Calculated properties

The reaction SiH3CH3(g) → SiH2CH3* + H* (dissociative adsorption; SiH2CH3 goes to the Sn atom and H to the Ge atom) at neighbouring atoms of two dimers in one row (bare Ge and bare Sn) on clean Ge(001)-(2×1) (2.56 nm² cell) was studied in r²SCAN+rVV10, where its transition-state interatomic distance of the Si–Sn bond made in the reaction equals 3.00 Å, its transition-state interatomic distance of the H–Ge bond made in the reaction equals 1.76 Å, its TS bond length of the Si–H bond that is cleaved equals 1.76 Å and its lower bound on the imaginary frequency of the transition state equals 340 cm^-1.